DFT results

lithium aluminum bromide in P-4m2, no. 115 / PET-OMat-S+D3(BJ) (machine-learned potential) / formation energy: -1.23 eV atom⁻¹
Pd3Cd4 in C2/m / PET-OMat-S (machine-learned potential) / formation energy: -0.23 eV atom⁻¹
Nb2Al3C4 in P63/mmc / LDA (remark: doubtful: it includes the strain energy of another functional's geometry) / formation energy: -0.31 eV atom⁻¹
CuCoNi2 in F-43m, no. 216 / SevenNet-l3i5 (machine-learned potential) / formation energy: 0.14 eV atom⁻¹
Cd7S6Se in R3m, no. 160 / LDA / formation energy: -0.65 eV atom⁻¹
Ti3NbNi2Al6 in P2/m, no. 10 / GGA-PBE / formation energy: -0.44 eV atom⁻¹
Mg6CuSb in Amm2, no. 38 / GGA-PBEsol / formation energy: -0.02 eV atom⁻¹
Al3PAsSb in Cm, no. 8 / PET-OMat-S (machine-learned potential) / formation energy: -0.36 eV atom⁻¹
Co3Cu in P4/mmm / GGA-PBEsol / formation energy: 0.10 eV atom⁻¹
Li3RuC4 in Immm, no. 71 / vdW-DF (remark: doubtful: it includes the strain energy of another functional's geometry) / formation energy: 0.06 eV atom⁻¹
Sc3YBN5 in R3m / PET-MAD-S 1.6 (machine-learned potential) / formation energy: -1.30 eV atom⁻¹
PdInSn2 in P-3m1, no. 164 / PET-OMat-S (machine-learned potential) / formation energy: -0.26 eV atom⁻¹
inverse spinel cadmium orthostannate in Imma, no. 74 / r²SCAN (remark: doubtful: it includes the strain energy of another functional's geometry) / formation energy: -1.55 eV atom⁻¹
In2BN3 in P6_3mc, no. 186 / LDA (remark: doubtful: it includes the strain energy of another functional's geometry) / formation energy: -0.05 eV atom⁻¹
PbZnSSe in R3m / rev-vdW-DF2 / formation energy: -0.51 eV atom⁻¹
NbW3Se8 in Pmm2, no. 25 / r2SCAN+rVV10 / formation energy: -0.70 eV atom⁻¹
AlTaCSi in R3m, no. 160 / SCAN (remark: doubtful: it includes the strain energy of another functional's geometry) / formation energy: -0.19 eV atom⁻¹
LaLiH2F2 in R3m / optB88-vdW / formation energy: -2.25 eV atom⁻¹
YNi2Ga2C in I4/mmm / GGA-PBEsol (remark: doubtful: it includes the strain energy of another functional's geometry) / formation energy: -0.21 eV atom⁻¹
Sb2TeSe in P3m1 / PBE+D3 (remark: doubtful: it includes the strain energy of another functional's geometry) / formation energy: -0.17 eV atom⁻¹
TaPt2Se6 in P-3m1, no. 164 / rev-vdW-DF2 / formation energy: -0.48 eV atom⁻¹
HfZr2N3 in C2/m, no. 12, C2/m ordering, 50% unlike pairs / GGA-PBE (remark: doubtful: it includes the strain energy of another functional's geometry) / formation energy: -1.86 eV atom⁻¹
Pt3Se2Te4 in Cm, no. 8 / PBE+D3(BJ) / formation energy: -0.37 eV atom⁻¹
rock-salt titanium monocarbide in Fm-3m, no. 225 / PET-OMAD-S (machine-learned potential) / formation energy: -0.93 eV atom⁻¹; vs measured: formation enthalpy = -44.1 kcal/mol, or -0.956 eV/atom (298 K)